## ScMgRuSb in F-43m
r2SCAN meta-GGA results
largest atomic moment: 0.80 μB
magnetisation: 0.00 T
size of the spin polarisation at Fermi level: 0.00 %
lead of parallel spins over the best other order: -13.4 meV per magnetic atom

## Fe8Co7Cu in Pm-3m
r2SCAN meta-GGA results
largest atomic moment: 3.08 μB
magnetisation: 2.33 T
size of the spin polarisation at Fermi level: 18 %
lead of parallel spins over the best other order: 107 meV per magnetic atom

## MnCo2As in Fm-3m
r2SCAN meta-GGA results
largest atomic moment: 3.43 μB
magnetisation: 1.48 T
size of the spin polarisation at Fermi level: 100 %
lead of parallel spins over the best other order: 224 meV per magnetic atom

## BiFe2SbO6 in R3
r²SCAN+U results
largest atomic moment: 3.92 μB
magnetisation: 0.00 T
lead of parallel spins over the best other order: -204 meV per magnetic atom

## Ba2ScHfO6 in Fm-3m
r2SCAN meta-GGA results
largest atomic moment: 0.17 μB
magnetisation: 0.08 T
size of the spin polarisation at Fermi level: 99 %
lead of parallel spins over the best other order: 7 meV per magnetic atom

## TiNb2O6 in P321
r2SCAN meta-GGA results
largest atomic moment: 0.57 μB
magnetisation: 0.23 T
size of the spin polarisation at Fermi level: 98 %

## MnNiAs in P-62m
r2SCAN meta-GGA results
largest atomic moment: 3.79 μB
magnetisation: 0.00 T
size of the spin polarisation at Fermi level: 0.00 %
lead of parallel spins over the best other order: -24 meV per magnetic atom

## CaMgCoH6 in F-43m
r2SCAN meta-GGA results
largest atomic moment: 0.46 μB
magnetisation: 0.00 T
size of the spin polarisation at Fermi level: 0.00 %
lead of parallel spins over the best other order: -13 meV per magnetic atom